Computed values

HSE06 gives the (101) surface of Ba3GeO5 (space group I4/mcm) (ending in half a plane of O over O and Ba, from the bulk band edges) an electron affinity (EA) of 0.45 eV.